Computed values

Formula, Case, Functional, Remark, Result
interstitial O in a-InGaZnO4 at a reduced density of 5.53 g/cm³, "at a site where it rests at charge 0 as a peroxide ion, with O bonded to Zn at 2.00 Å, Ga at 2.05 Å, In at 2.38 Å, and O bonded to Zn at 1.97 Å, Zn at 2.11 Å", HISS, "a learned potential made the glass; not checked against measurements, and a related check on crystals missed; one site in one model; includes a lasting rearrangement of the glass", (0/-2) level's depth below the conduction band minimum 1.43 eV; (0/-2) level relative to the valence band maximum 2.07 eV
single N-for-O substitution in an amorphous oxide with cation composition In:Ga:Zn = 4:1:1, "at an O site originally bonded to In at 2.11 Å, In at 2.11 Å, In at 2.11 Å", HISS, "a learned potential made the glass; not checked against measurements, and a related check on crystals missed; a single hole may be bound too weakly; one site in one model; may include the glass's own relaxation", (+1/0) level's depth below the conduction band minimum 1.59 eV; (0/-1) level's depth below the conduction band minimum 0.80 eV; (+1/0) level relative to the valence band maximum 1.52 eV; (0/-1) level relative to the valence band maximum 2.31 eV